chlorine interstitial (Cl_i) in a-InGaZnO4 quenched at a rate of 3 K/ps (Fermi energy at E_C, chemical potential set by ½Cl2) was studied in r²SCAN (remark: a learned potential made the glass; not checked against measurements), where its site-to-site standard deviation of the formation energy in charge state -1 equals 0.31 eV.